{"formula": "CaAl2Si2", "sg": "P-3m1", "xc": "r2SCAN+rVV10", "electric field gradient Vzz at the Al site [10²¹ V/m²]": 0.39, "Al quadrupolar asymmetry parameter ηQ": 0.00, "highest nuclear quadrupole resonance frequency of ²⁷Al [MHz]": 0.41, "²⁷Al nuclear quadrupole coupling constant CQ [MHz]": 1.37}
{"formula": "K₂GaAlSi₂", "sg": "P-6m2", "xc": "r2SCAN+rVV10", "electric field gradient Vzz at the Al site [10²¹ V/m²]": 5.51, "Al quadrupolar asymmetry parameter ηQ": 0.00, "highest nuclear quadrupole resonance frequency of ²⁷Al [MHz]": 5.86, "²⁷Al nuclear quadrupole coupling constant CQ [MHz]": 19.55}